Simulation summary

When the nitrogen-vacancy pair (N_O–V_O) in m-HfO2 (on O bonded to 4 Hf at 2.20 Å on average and O bonded to 4 Hf at 2.20 Å on average, magnetization 1 μB per cell at charge 0 and 0 μB per cell at charge -1, not the lowest-energy form at charge 0) is calculated with DFT (r2SCAN) (remark: such values missed their lab check), the relaxation energy in charge state 0, from the equilibrium geometry of charge state -1 is 0.91 eV, the Huang–Rhys factor on the q = 0 potential energy surface, starting from the q = -1 structure is 27, the effective phonon frequency ħΩ for charge state 0 in the 0/-1 configuration coordinate diagram is 26 meV, the relaxation energy in charge state -1, from the equilibrium geometry of charge state 0 is 0.89 eV, the Huang–Rhys factor on the q = -1 potential energy surface, starting from the q = 0 structure is 26 and the effective phonon frequency ħΩ for charge state -1 in the 0/-1 configuration coordinate diagram is 27 meV. When the phosphorus-hydrogen pair (P_Si–H_i) in quartz (SiO2) (P3_221) (spin magnetic moments of 0 and 1 μB in charge states 0 and -1, respectively) is calculated with DFT (r2SCAN) (remark: one charge is never the lowest (negative U); from an extrapolated curve; such values missed their lab check), the relaxation energy in charge state -1, from the equilibrium geometry of charge state 0 is 3.28 eV. When the magnesium-silicon pair (Mg_Si–Si_C) in 4H-SiC (P6_3mc) (on the quasi-cubic site of C and the quasi-cubic site of Si, net spin 0 μB at charge 0 and 1 μB at charge -1) is calculated with DD-r2SCAN (remark: such values missed their lab check), the relaxation energy in charge state 0, from the equilibrium geometry of charge state -1 is 0.34 eV, the Huang–Rhys factor on the q = 0 potential energy surface, starting from the q = -1 structure is 7.1, the effective phonon frequency ħΩ for charge state 0 in the 0/-1 configuration coordinate diagram is 40 meV, the relaxation energy in charge state -1, from the equilibrium geometry of charge state 0 is 0.38 eV, the Huang–Rhys factor on the q = -1 potential energy surface, starting from the q = 0 structure is 7.6 and the effective phonon frequency ħΩ for charge state -1 in the 0/-1 configuration coordinate diagram is 42 meV. When Cd on Ga's site next to a vacancy of Ga in wurtzite GaN (P63mc) (net spin 2 μB at charge -2 and 1 μB at charge -3) is calculated with DD-r2SCAN (remark: the pair isn't bound at some charges; such values missed their lab check), the relaxation energy in charge state -2, from the equilibrium geometry of charge state -3 is 0.59 eV, the Huang–Rhys factor on the q = -2 potential energy surface, starting from the q = -3 structure is 14, the effective phonon frequency ħΩ for charge state -2 in the -2/-3 configuration coordinate diagram is 36 meV, the relaxation energy in charge state -3, from the equilibrium geometry of charge state -2 is 0.66 eV, the Huang–Rhys factor on the q = -3 potential energy surface, starting from the q = -2 structure is 15 and the effective phonon frequency ħΩ for charge state -3 in the -2/-3 configuration coordinate diagram is 40 meV.